formula & space group & method & remark & result \\
\hline
LaPtCd₂ & Cmcm, orthorhombic & DFT (PBEsol) & - & phonon-limited electrical resistivity at 300 K in the lowest-resistivity direction 17.60 μΩ-cm; ratio of the resistivity along the least conductive direction to that along the most conductive 3.04; resistivity due to phonon scattering at 77 K, calculated with Ziman's formula 5.92 μΩ-cm; phonon-limited temperature coefficient of resistivity α (300 K) 0.34 % per K; electron mean free time in the Drude model at 300 K 14.5 fs; Drude plasma frequency ωp from PBEsol 3.45 eV \\
Ca₂InS₂Cl₃ & C2/m, monoclinic & DFT (r2SCAN) & - & ρ 2.63 g cm⁻³; ΔE vs. competing phases 50 meV atom⁻¹; crystal binding energy relative to isolated atoms 4.08 eV atom⁻¹ \\
BaCa₂Au₄Bi & Pmmm, orthorhombic & DFT (r2SCAN) & - & magnetization M 0.00 μB/atom \\
Zr₂CN & R3̄m, rhombohedral & anisotropic Eliashberg theory in r²SCAN & - & r2SCAN superconducting critical temperature from the anisotropic Eliashberg equations 2.7 K \\
Li₅H & R3̄m, rhombohedral & DFT (r2SCAN) & - & K 17 GPa; shear elastic modulus 8 GPa; elastic modulus (E) 22 GPa \\
Fe2RuGe & F-43m & DFT (r2SCAN) & - & ρ 9.39 g cm⁻³; ΔE vs. competing phases 57 meV atom⁻¹; crystal binding energy relative to isolated atoms 4.99 eV atom⁻¹; D(EF) 0.57 per eV per atom \\
NiHfS2 & P3m1 & DFT (r2SCAN) & without LO-TO splitting & highest optical phonon frequency at Γ 368 1/cm \\
Mn₂Fe₂N & P4/mmm, tetragonal & DFT (r2SCAN) & - & magnetization M 2.47 μB/atom \\